Computed values

Formula  Symmetry  Case  experiment  Functional  Result
NbTe2  P63/mmc  -  NbTe2 (hexagonal): density 7.6 g/cm³ (298 K)  r2SCAN+D4  calculated density 6.82 g cm⁻³; energy relative to the most stable decomposition products -52 meV per atom; D(E$_F$) 0.29 per eV per atom
Pd2Se  Pnma  (100) surface  -  r2SCAN+rVV10  surface energy γ 0.8 J m-2